* Ni2ZrGe2 (P4/nmm, #129), (100) slab, 7.6-Å-thick slab: PBEsol surface energy σ 1.74 J m-2
* Mn2VPO7 (Cm, #8): r2SCAN maximum atom-resolved spin moment 4.191 μ_B
* Cd5ZnSe6 (P1, #1), neutral point defect V_Se (site 4 of 6), relative to the pure elements, supercell of 24 atoms: SCAN+rVV10 (remark: doubtful: it includes the strain energy of another functional's geometry) E_f 3.14 eV
* Al4N2PAs (R3m, #160), point defect Ga_Al (site 4 of 4), 1 out of 16: r2SCAN DOS near EF (about ±0.4 eV) 0.072 states/eV per atom
* HfZrSn2Se8 (P3m1, #156), point defect P_Se (site 7 of 8), 1 out of 32: PBEsol (remark: doubtful: it includes the strain energy of another functional's geometry) energy of substitution 1.83 eV
* Sr4Fe3IrSi4 (P-4m2, #115), neutral point defect V_Fe (site 3 of 3), relative to the pure elements, supercell of 24 atoms: r2SCAN E_f 0.57 eV
* Pd7Cu4In (P-1): r²SCAN+SOC DOS near EF (about ±0.4 eV) 0.523 states/eV per atom
* Ge2STe (P21/m), (100) surface, 17.3 Å film: LDA (remark: doubtful: the cells may differ in a second way, such as a distortion that only some of them made, so their differences needn't come from the stated change) calculated minimum direct energy gap 0.882 eV
* scheelite zirconium orthogermanate, point defect Co_Zr, doped with 25% cobalt: HSE06 cell length a 4.816 Å, lattice constant c 10.51 Å, average of the 8 shortest interatomic distances from the doping site 2.142 Å, change in cell volume per atom -2.249 %
* As2OS2 (P1, #1), sheet, 1 ML: HSE06+D3 calculated Eg 2.83 eV
* Ni9In2Sb (P4/mmm, #123): PBEsol DOS near EF (about ±0.4 eV) 1.047 states/eV per atom, spin polarization P close to the Fermi level -9.11 %, maximum atom-resolved spin moment 0.128 μ_B
* TaCu5, (101) film, ~10 Å slab cut parallel to {301} of the tetragonal parent structure, with Pt occupying the outermost Cu sites: PBEsol mean nearest-neighbour distance 2.513 Å, height difference Δz between the highest and lowest atoms 10.27 Å, nearest-neighbor distance between a substituted site and the rest of the film 2.550 Å
* Ba6Ni5O15 (R32, #155), point defect Fe_Ni (site 3 of 3), 1 out of 5: PBEsol+U M_tot per cell 6 μ_B, maximum atom-resolved spin moment 3.757 μ_B
* HfTa5C6 (P4/mmm), neutral C vacancy (site 4 of 4), 48-atom cell, from the pure elements: PET-MAD-S 1.6 (machine-learned potential) E_f 0.58 eV
* KNa2PO3S (Cm, #8), point defect Sb_S, 1 out of 4: HSE06 energy of substitution 3.71 eV
* CrAu12In3 (P4/mmm, #123), neutral point defect V_In (site 1 of 2), 32-atom supercell: PBEsol DOS near EF (about ±0.4 eV) 0.380 states/eV per atom, spin polarization P close to the Fermi level -0.84 %, maximum atom-resolved spin moment 3.763 μ_B
* Li2Hf3ZrN6 (Cm): r2SCAN density ρ 8.684 g/cm3, mean nearest-neighbour distance 2.174 Å, cell length a 16.42 Å, unit cell dimension b 3.218 Å, lattice constant c 5.575 Å, interaxial angle β in the conventional cell 109.8 deg
* copper zinc tin sulfide (I-4, #82), point defect Ag_Sn, 1 out of 4: PET-MAD-S 1.6 (machine-learned potential) energy of substitution 1.84 eV
* Ag4Al (I4/m): MACE-MPA-0 (machine-learned potential) formation energy -0.05 eV per atom
* Fe3B2 (P4/mbm, #127), (101) slab, 5.0-Å-thick slab: HSE06 magnetization M 1.58 μB/atom
* TaWMo2N4 (P-3m1, #164), neutral point defect H_i, 32-atom supercell: r²SCAN+D3(BJ) DOS near EF (about ±0.4 eV) 0.333 states/eV per atom
* Hf4Ti2PdSb (Pm, #6): HSE06 calculated Eg 0.00 eV
* Cd5Sn3S8 (Pmm2): PET-OMat-S (machine-learned potential) formation energy -0.47 eV per atom
* Al2Si2O7 (P21/c, #14), (010) slab, 14.0-Å-thick slab: N12-SX ionisation energy 9.04 eV